Task: estimate the MACE-MPA-0 (machine-learned potential) result for GaAl4CuO8 (R3m).
Answer: ΔHf -2.57 eV per atom

Task: estimate the r²SCAN result for HfMgB4 (P6/mmm) (2 + 2 superlattice).
Answer: ΔHf -0.62 eV per atom

Task: estimate the LDA result for GaMoSb (I4mm).
Answer: ΔHf -0.08 eV per atom

Q: What does LDA give for TlLa2RbSe4 (P-6m2) (remark: doubtful: it includes the strain energy of another functional's geometry)?
A: The ΔHf is -1.57 eV per atom.

Task: estimate the r²SCAN result for In2Ti6O (Fm-3m).
Answer: ΔHf -0.83 eV per atom

Task: estimate the r²SCAN result for Pd2La2O5 (P42/m).
Answer: ΔHf -2.40 eV per atom

Q: What does r²SCAN give for PtAg5 (P-62m)?
A: The ΔHf is -0.01 eV per atom.

Task: estimate the vdW-DF3-opt1 result for Ag4SiGeSe5S (Cm) (remark: doubtful: it includes the strain energy of another functional's geometry).
Answer: ΔHf -0.16 eV per atom

Q: What does HSE06+D3(BJ) give for BaSeSO6 (R3)?
A: The ΔHf is -1.50 eV per atom.

Q: What does r²SCAN+rVV10+SOC give for Pb3ZnSTeSe2 (Amm2)?
A: The ΔHf is -0.47 eV per atom.

Task: estimate the r²SCAN result for Zn2Au2YMg (P-3m1).
Answer: ΔHf -0.61 eV per atom

Q: What does HSE give for In2Rh3Mg (P-3m1) (remark: doubtful: it includes the strain energy of another functional's geometry)?
A: The ΔHf is -0.75 eV per atom.

Task: estimate the r²SCAN result for ZnIrNb2 (P4/mmm).
Answer: ΔHf -0.33 eV per atom

Q: What does GGA-PBEsol give for Pd5InGe (P4/mmm)?
A: The ΔHf is -0.51 eV per atom.

Task: estimate the r²SCAN result for AgLaSr2F8 (I4/mmm).
Answer: ΔHf -3.79 eV per atom

Q: What does PET-OMAD-S (machine-learned potential) give for MgKSb (P4/nmm)?
A: The ΔHf is -0.60 eV per atom.

Q: What does GGA-PBEsol give for Cd3ZnTe2S2 (Pmm2)?
A: The ΔHf is -0.49 eV per atom.

Task: estimate the GGA-PBEsol result for AlRe6Ge (Pm-3).
Answer: ΔHf 0.26 eV per atom

Q: What does LDA give for K2PdClBr3 (Amm2)?
A: The ΔHf is -1.45 eV per atom.

Q: What does r²SCAN-L give for PbCaCl4 (P4/mmm)?
A: The ΔHf is -1.97 eV per atom.

Q: What does r²SCAN give for AlIn4PSb4 (R3m)?
A: The ΔHf is -0.24 eV per atom.

Task: estimate the RPA@r²SCAN result for TiNb3 (Fm-3m).
Answer: ΔHf 0.04 eV per atom

Task: estimate the PET-OMat-S (machine-learned potential) result for In2Au2Y (I4/mmm).
Answer: ΔHf -0.51 eV per atom

Task: estimate the GGA-PBEsol result for Mg2Sb2SeS3I2 (Cm).
Answer: ΔHf -0.82 eV per atom